How well do first-principles methods describe Sr2LuSbO6 (Fm-3m)?

Density
- calculated, DFT-r2SCAN: 6.76 g/cm³
- calculated, r2SCANh: 6.81 g/cm³
- measured: 6.9 g/cm³ (cubic)